LaY3Pd4O10 (space group Pm) | WC (remark: doubtful: it includes the strain energy of another functional's geometry) | mixing energy relative to La2Pd2O5 and Y2Pd2O5 in the P42/m structure: 5.790 meV atom⁻¹
LaYPd2O5 (space group Pm, monoclinic) | HSE06 hybrid DFT (remark: doubtful: it includes the strain energy of another functional's geometry) | mixing energy relative to La2Pd2O5 and Y2Pd2O5 in the P42/m structure: 9.304 meV atom⁻¹